Simulation summary

At the one-shot HSE06 on r²SCAN+rVV10 orbitals and geometries level, a free-standing (101) film of 6 cation layers cut from tetragonal (P42/nmc) HfO2 (indexed on a 3.6 × 3.6 × 5.2 Å cell, 1×2 cell, bare, doped with 2 La for Hf and 1 O vacancy per 89 Å² cell, dopants in the second cation layer) (remark: not checked against measurements; the doped film is only metastable) shows a solution energy (taking up hexagonal La2O3 and giving off monoclinic HfO2) of -0.612 eV per La.